Computed values

Compound, Space group, Case, Functional, Remark, Result
Rh₃Ga₂Al₂, R3̄m, "(0001) facet, film thickness 20.2 Å", r²SCAN, -, N(E) within ~0.2 eV of EF 0.459 states/eV per atom
ZrCoGe, P4/nmm, "(001) facet, film thickness 6.4 Å", r²SCAN+SOC, -, N(E) within ~0.2 eV of EF 0.318 states/eV per atom; largest on-site spin moment 1.039 μ_B; max. abs. orbital moment on a single atom 0.048 μ_B
SrAu₂P, I4̄m2, -, HSE, -, N(E) within ~0.2 eV of EF 0.373 states/eV per atom; mean magnitude of the group velocity on the Fermi surface 5.263 10⁵ m/s
Ba₂AuCu, Amm2, "(010) facet, film thickness 6.8 Å", AM05, doubtful, N(E) within ~0.2 eV of EF 0.750 states/eV per atom
Sc₄PtIn₃, P4/mmm, -, HSE, -, N(E) within ~0.2 eV of EF 0.516 states/eV per atom
NpAsS, P4/nmm, "(100) facet, film thickness 7.6 Å", LDA, doubtful, N(E) within ~0.2 eV of EF 2.332 states/eV per atom
LaCr₂P₂, I4/mmm, "(101) facet, film thickness 7.1 Å", HSE, -, N(E) within ~0.2 eV of EF 0.267 states/eV per atom; degree of spin polarisation around EF -2.52 %; largest on-site spin moment 3.374 μ_B
Ti₂Se₃, R3̄c, -, LDA, -, N(E) within ~0.2 eV of EF 0.792 states/eV per atom
Hf₃CuC, Cmcm, "(110) facet, film thickness 6.3 Å", GGA-PBEsol, -, N(E) within ~0.2 eV of EF 0.659 states/eV per atom
ordered In₀.₂₅Ga₀.₇₅, I4/mmm, "(100) facet, film thickness 4.1 Å", optB88-vdW, doubtful, N(E) within ~0.2 eV of EF 0.405 states/eV per atom
PtGaSi, P4/nmm, -, r²SCAN+rVV10, -, N(E) within ~0.2 eV of EF 0.351 states/eV per atom
LaRuGe₃, I4mm, "(100) facet, film thickness 4.4 Å", HSE, -, N(E) within ~0.2 eV of EF 0.390 states/eV per atom
PtAu₂, P3̄m1, "(101̄1) facet, film thickness 11.6 Å", GGA-PBEsol, -, N(E) within ~0.2 eV of EF 0.477 states/eV per atom
Rh₈Ni, I4/mmm, "(001) facet, film thickness 7.5 Å", vdW-DF3-opt2, -, N(E) within ~0.2 eV of EF 1.939 states/eV per atom
MgScHfFe, P4mm, "(110) facet, film thickness 10.8 Å", LDA, -, N(E) within ~0.2 eV of EF 0.787 states/eV per atom
MoAl, Fd3̄m, -, r²SCAN, -, N(E) within ~0.2 eV of EF 0.246 states/eV per atom
Sr₆GeN₂, C2/m, "(010) facet, film thickness 5.3 Å", optB88-vdW, -, N(E) within ~0.2 eV of EF 0.487 states/eV per atom
WIr₃, Pmmn, -, GGA-PBEsol, -, N(E) within ~0.2 eV of EF 0.609 states/eV per atom
RhCo₂, P4/nmm, -, r²SCAN, -, N(E) within ~0.2 eV of EF 1.086 states/eV per atom; degree of spin polarisation around EF -40.59 %; largest on-site spin moment 2.000 μ_B
Co₈In, I4/mmm, -, r²SCAN, -, N(E) within ~0.2 eV of EF 0.595 states/eV per atom; degree of spin polarisation around EF -51.35 %; largest on-site spin moment 1.871 μ_B
VPd, P4/nmm, "(001) facet, film thickness 5.9 Å", HISS, doubtful, N(E) within ~0.2 eV of EF 0.850 states/eV per atom
Zr3SnN, Cmcm, "(100) surface, 6.9 Å film", r²SCAN, -, N(E) within ~0.2 eV of EF 0.698 states/eV per atom
Sr₂PdCuAs₄, Amm2, "(010) facet, film thickness 11.0 Å", r²SCAN, doubtful, N(E) within ~0.2 eV of EF 0.486 states/eV per atom
PtSbSe, Pmn2₁, -, r²SCAN+D3(BJ), -, N(E) within ~0.2 eV of EF 0.484 states/eV per atom